Calculated properties

When ordered Sn0.5Si0.5O2 (P2, No. 3) is calculated with GGA-PBEsol, the harmonic average of the effective mass of holes over crystal directions is 5.299 m_0.
When indium fluoride (Pm-3m, No. 221) (under biaxial strain of -2.4% in the (001) plane) is calculated with r²SCAN (remark: doubtful), the harmonic average of the effective mass of holes over crystal directions is 0.903 m_0.
We ran PBEsol+D3 on cubic Ba2BiSbO6 ((001) biaxial strain, ε∥ = +2.4%, ε⊥ = 0) and found that its harmonic average of the effective mass of holes over crystal directions is 0.692 m_0, its strain energy is 17.87 meV atom⁻¹ and its mean biaxial stress (tension positive) is 6.983 GPa.
When CaCdZnS3 (P3m1, No. 156) is calculated with LDA, the harmonic average of the effective mass of holes over crystal directions is 0.632 m_0.
When GeSi4C5 (I-4m2) (+0.8% biaxial strain in the (001) plane) is calculated with GFN1-xTB (tight binding) (remark: doubtful), the harmonic average of the effective mass of holes over crystal directions is 0.684 m_0.
When GeSe2 (Fdd2) (+2.25% biaxial strain in the (001) plane) is calculated with r²SCAN (remark: doubtful), the harmonic average of the effective mass of holes over crystal directions is 3.224 m_0.
We ran r2SCAN+D3(BJ)-ATM on ordered Al0.5Ga0.5P (P3m1, No. 156) and found that its harmonic average of the effective mass of holes over crystal directions is 0.348 m_0.
We ran LDA+U on TaSbO5 (Amm2, No. 38) and found that its harmonic average of the effective mass of holes over crystal directions is 1.997 m_0.
When SrZnNF (P4/nmm, No. 129) is calculated with TPSS (remark: doubtful), the harmonic average of the effective mass of holes over crystal directions is 0.739 m_0.
We ran r²SCAN on Zn5S3SeTe (Imm2, No. 44) (remark: doubtful) and found that its harmonic average of the effective mass of holes over crystal directions is 0.492 m_0.
When ordered W0.5Mo0.5S2 (P-6m2, No. 187) (under biaxial strain of -1.5% in the (0001) plane) is calculated with optB88-vdW, the harmonic average of the effective mass of holes over crystal directions is 0.742 m_0.
We ran LDA on Y2GaAl3N6 (Cm, No. 8) (remark: doubtful) and found that its harmonic average of the effective mass of holes over crystal directions is 2.432 m_0.